Computed values

We ran r2SCAN+rVV10 on SnTe (space group Cmcm) and found that its normalized first moment of the occupied Te 5p projected density of states about EF is -2.86 eV. When PbCuGd (space group P6_3mc) is calculated with r2SCAN, the magnitude of e²qQ/h at the Cu site is 1.11 MHz, the highest ν_NQR(Cu) is 0.569 MHz, the zz component of the Pb electric-field-gradient tensor in its principal axis system is 16.5 ×10²¹ V/m² and the quadrupole asymmetry parameter for lead is 0.02. We ran r2SCAN on Rh3MgB (space group Amm2) and found that its density of electronic states at εF is 0.70 per eV per atom. We ran r2SCAN on MoRaN3 (space group C2/m) and found that its electron effective mass me* along the b direction is 1.1 m₀, its electron mass 20° off the [101] direction is 17 m₀ and its electron mass 18° off the [10−1] direction is 35 m₀.